crystal, system, method, remark, result
head-to-tail 90° (101) domain wall in tetragonal PbTiO3 containing a substitutional Sc_Ti defect, "net defect charge -1, site x = 0.5, y = 0.5, z = 0.5 in the nonpolar parent's cell, 89 Å² of domain boundary per defect", r²SCAN+rVV10, "not checked against measurements; the periodic cell distorts the wall's potential step; uncorrected for its images' field, which can attract the wall", "defect binding energy at the domain wall, where positive values favour binding 0.135 eV; absolute difference in defect energy between the two domains 0.000 eV"
the gas-phase dissociation MoCl3(NMe2)⁺ → MoCl2(NMe2)⁺ + Cl, -, ωB97M-V//ωB97X-D3(BJ), not checked against measurements, energy change on dissociation at 0 K 3.47 eV